loss of one H atom from adsorbed NH2 to the surface, forming NH* and H*, on Al-terminated CuAl2(001) (θ phase) by r2SCAN+rVV10//rev-vdW-DF2 (remark: not checked against measurements) → energy of reaction with all species adsorbed separately 0.00 eV
pristine Si(001)(2×1), band of the antisymmetric deformation of GeH3 bonded to Si (2 modes per cell) at the reacting site after the step GeH4(g) → GeH3* + H* (at the two atoms of one dimer (bare Si and bare Si)), 2.4 nm² surface cell by r2SCAN+rVV10 (remark: the product may have lower forms) → intensity-weighted mean harmonic frequency 877 cm⁻¹, ω_harm (D in place of H) 624 cm⁻¹
volume diffusion of Ni in fcc Cu by DFT (PBEsol) (remark: the same calculation in r2SCAN missed its lab check) → E_m of the Ni–vacancy complex on Cu sites 1.14 eV
amorphous mixed oxide of indium, gallium and zinc in the atomic proportions 1:2:1, O vacancy (charge +1; the missing O was bonded to 1 In and 2 Ga; nearest metals Ga at 1.7 Å, In at 2.0 Å, Ga at 2.4 Å, Zn at 2.7 Å and Ga at 3.6 Å) by HSE06 hybrid DFT (remark: not checked against measurements; a learned potential made the glass) → relative energy referenced to the average of the two adjacent charge states (if positive, not stable at any Fermi level) 1.38 eV